Computed values

DFT-HSE06 run on OH on S's site in free-standing monolayer 1T-ZrS2 (remark: depends on the cell's size; not checked against measurements) finished: formation energy when neutral (from O2 gas, H2 gas and α-S) = -1.55 eV
transition-state theory on optB88-vdW//r2SCAN+rVV10 run on clean molybdenum (110) surface, reaction Ru(EtCp)2 → Ru(EtCp)* + EtCp* (Ru(EtCp)2 = bis(ethylcyclopentadienyl)ruthenium) at a full inhibitor layer of butylphosphonic acid (bound by BuPO3H2 → PC4H10O3* + ½ H2; 5.9 per nm²), in-plane cell area 1.54 nm², pressure of the gas 10 Pa (remark: not checked against measurements; a structure isn't fully relaxed; a surface atom is drawn up, over an unknown barrier; from a constrained structure, not a true saddle; its electronic state is in doubt; with estimated vibrations) finished: log10 of the rate constant from the adsorbed state in s⁻¹ at 250 °C = -73.5
r2SCAN + SOC run on ZrMo2 Laves phase (remark: not checked against measurements) finished: squared Drude plasma energy = 25.8 eV²
rev-vdW-DF2//r2SCAN+rVV10 run on clean tungsten (110) surface, full inhibitor layer of C6H6 (bound by C6H6 → C6H5* + ½ H2), 1.48 nm² slab cell, inhibitor loading 2.7 molecules/nm² (remark: r2SCAN+rVV10 missed its lab check on layers' densities and losses) finished: layer-averaged reaction energy per molecule = -1.54 eV, adsorption reaction energy of the weakest-bound molecule in the layer (negative = exothermic) = -1.24 eV
scalar-relativistic Hartree-Fock run on isolated neutral Nb–Pd diatomic system, lowest-energy spin-unrestricted solution found (remark: unlike r2SCAN's) finished: net number of unpaired spins at a separation of 0.4 Å = 3, net number of unpaired spins at a separation of 0.45 Å = 3, net number of unpaired spins at a separation of 0.7 Å = 5
RPBE//r2SCAN+rVV10 run on rearranged bare β-Ga2O3(010) after HCl adsorption to a coverage of 0.7 nm⁻², 1.37 nm² surface cell (remark: a rebuilt layer, which a real surface needn't reach) finished: ΔV_vac relative to the unmodified surface, referenced to the bulk-like potential in the slab interior = -0.20 eV
transition-state theory on r2SCAN+rVV10 run on clean InN(0001) with N adatoms, reaction 2 N (adatoms) → N2(g) (desorption of a group V dimer) at two adatoms in neighbouring hollows (bare N and bare N), not counting the cost of moving one adatom there from the 2×2 pattern, 1.30 nm² cell (remark: not checked against measurements; a spin crossing wasn't calculated) finished: base-10 logarithm of the barrier-crossing rate constant in s⁻¹ at 400 °C = -0.6, base-10 logarithm of the barrier-crossing rate constant in s⁻¹ at 550 °C = 2.1, base-10 logarithm of the barrier-crossing rate constant in s⁻¹ at 700 °C = 3.9
TASK run on pseudomorphic In0.5Al0.5As/In0.5Ga0.5As(001) heterostructure, interface number 2 (remark: the alloy is an ordered stand-in; not checked against measurements) finished: conduction band offset (CBM of In0.5Al0.5As less that of In0.5Ga0.5As) = 0.80 eV
r2SCAN ΔSCF on r2SCAN+rVV10 geometries run on O-precovered Ru(0001) (0.25 ML, hcp sites, 2×2), surface O atom (bonded to Ru, and to P of the adsorbate; 0.9 Å above the adsorbate-free surface's top heavy atom) beside reacted PCl3 (split into ClP (on O and Ru) and 2 × Cl (on Ru)), adsorbed at an areal density of 0.99/nm² (remark: its lab check passed, but had no case like this; other products may be lower) finished: O 1s core-electron binding energy (CEBE) from E_F on a scale anchored to one measured line = 529.69 eV
r2SCAN+rVV10 run on NH2/CoSi2(111), clean surface, Si-Co-Si trilayer termination, not dissociated, surface concentration 0.91E14 cm-2 (remark: not checked against measurements) finished: binding energy to the surface (negative if bound) = -3.67 eV
B3LYP-D4/C-PCM with no outer waters run on aqueous [Ti(C2H4NO2)(OH)3(H2O)], distorted octahedral, singlet, ligand bound by 1 O on N and 1 carbonyl O, protonated at amide N; ligand, in any protonation state: acetohydroxamate finished: bond length from Ti to the ligand's O on N = 1.999 Å, bond length from Ti to the ligand's carbonyl O = 2.128 Å, d(Ti–OH) = 1.854 Å, Ti–O(water) bond distance = 2.319 Å
DFT-r2SCAN run on tetragonal barium titanate, ruthenium replacing titanium (remark: the perfect host is probably unstable at 0 K; the spin is unsure) finished: N_unpaired (q = -2) = 0.0, local magnetic moment on the Ru atom in charge state +3, within its PAW sphere = 0.66 Bohr magnetons, local magnetic moment on the Ru atom in charge state +2, within its PAW sphere = 1.28 Bohr magnetons, local magnetic moment on the Ru atom in charge state +1, within its PAW sphere = 1.94 Bohr magnetons, local magnetic moment on the Ru atom in charge state 0, within its PAW sphere = 1.42 Bohr magnetons, local magnetic moment on the Ru atom in charge state -1, within its PAW sphere = 0.78 Bohr magnetons
r2SCAN+rVV10 on rescaled rev-vdW-DF2 geometries run on single Cl-for-Co substitution 3.0 Å under the mixed Co–Si termination of CoSi(100), relaxed Cl position: off-site (remark: the same calculation in rev-vdW-DF2 missed its lab check on pure metals; the slab may have a lower magnetic state; the clean slab may be magnetic) finished: ΔE_sub for μ(Cl) = E(HCl gas) − ½ E(H2 gas) and μ(Co) = E(FM solid Co) = 5.61 eV
HSE06 on r2SCAN geometries run on gallium arsenide [F-43m, #216], carbon on the arsenic sublattice at the As-core Lomer dislocation, Burgers vector 1/2⟨110⟩, line along ⟨110⟩, glide plane (001), core structure: 5/7 ring, one defect per 16.0 Å of line (remark: the same calculation in r2SCAN missed its lab check in Si; includes the potential of a charged line, which depends on the cell; the crystal between the cell's cores is strongly sheared) finished: E_b to the dislocation (E_b > 0 attractive), E_F − E_VBM = 0.28 eV = 1.47 eV, E_b to the dislocation (E_b > 0 attractive), E_F − E_VBM = 0.69 eV = 1.47 eV
PBEsol on HSE06 geometries run on sinoite (disilicon dinitride oxide), boron-hydrogen pair (B_Si–H_i), charge state -1, total spin 1/2, approximate point group C1 (remark: this charge is never the stable one) finished: combined contribution of all boron atoms to the net spin magnetisation = 0.00 electrons, combined contribution of all hydrogen atoms to the net spin magnetisation = 0.82 electrons, combined contribution of all nitrogen atoms to the net spin magnetisation = 0.10 electrons, combined contribution of all oxygen atoms to the net spin magnetisation = 0.07 electrons, combined contribution of all silicon atoms to the net spin magnetisation = 0.01 electrons
DFT-r2SCAN run on non-crystalline In-Ga oxide of metal composition In:Ga = 2:1, O atom (bonded to 3 In and 1 Ga; 2.44 Å from the defect) at an O vacancy (charge 0; the missing O was bonded to 3 In and 1 Ga; nearest metals In at 1.7 Å, In at 2.0 Å, Ga at 2.2 Å, In at 2.7 Å and Ga at 3.3 Å) (remark: such values missed their lab check; a learned potential made the glass; includes a lasting rearrangement of the glass) finished: NQCC C_Q for ¹⁷O = -3.09 MHz, quadrupolar asymmetry parameter η_Q = 0.88
RPBE//rev-vdW-DF2 run on the reaction CH3CHNCH3* → CH3CNCH3* + H* on Al/Ir-terminated IrAl(110) (remark: not checked against measurements) finished: ΔE_rxn (species adsorbed separately) = -0.63 eV
PW6B95-D3(BJ)//ωB97X-D3(BJ) run on the reactant complex of the gas-phase abstraction Rh(EtCp)(chd) + H → Rh(cyclo[C(CHCH3)CHCHCHCH])(chd) + H2, doublet; chd: 1,3-cyclohexadiene (remark: not checked against measurements) finished: enthalpy at 298 K with respect to the infinitely separated reactants = -107.6 kJ mol⁻¹
rev-vdW-DF2 run on CH3Cl adspecies on the Al termination of RuAl(100) finished: change in zero-point energy upon adsorption = 0.02 eV, net Bader charge of the adsorbate = -0.11 e, change in work function due to adsorption of one adsorbate per 1.07 nm² = -0.51 eV, harmonic ν_max of the adsorbate = 3081 cm^-1
RPBE//rev-vdW-DF2 run on AlH2F adsorbed on Al-terminated Al3Ti(110) (remark: the same calculation in rev-vdW-DF2 missed its lab check) finished: ΔE_ads (negative for stable adsorption) = -1.39 eV, formation energy referenced to solid Al and gas-phase HF and H2 = -1.81 eV
CCSD(T)//ωB97X-D3(BJ) run on the gas-phase dissociative ionization e⁻ + Zn(allyl)2 → Zn(allyl) + allyl⁺ + 2 e⁻ (remark: not checked against measurements) finished: thermodynamic threshold energy at 0 K = 10.59 eV
LAK + Boltzmann transport with a constant relaxation time run on L12 trinickel silicide, r2SCAN-relaxed structure (remark: the same calculation in r2SCAN missed its lab check on Hall coefficients for a constant mean free path; the mean Hall coefficient's sign depends on the scattering that is assumed) finished: ordinary low-field Hall coefficient R_H at 295 K (negative for electrons) = -6.06 ×10⁻¹⁰ m³/C
RPBE ΔSCF on r2SCAN+rVV10 geometries run on adsorbate-free Ir(111), C atom (in CH3In; bonded to 3 H and In) of reacted InMe3 (split into CH3In (on Ir) and 2 × CH3 (on Ir)), adsorbed at an areal density of 0.98/nm² (remark: not checked against measurements; other products may be lower; a charge-transfer final state, so the main line may lie higher) finished: C 1s core-level shift relative to C bonded to 3 H and In in gas-phase InMe3, with the work function of the adsorbate-free surface added = -0.25 eV
HSE06 + Boltzmann transport with a constant relaxation time run on B2 CaCd [Pm-3m], r2SCAN structure (remark: the same calculation in r2SCAN missed its lab check on Hall coefficients for a constant mean free path) finished: ordinary low-field Hall coefficient R_H at 295 K (negative for electrons) = -0.159 ×10⁻¹⁰ m³/C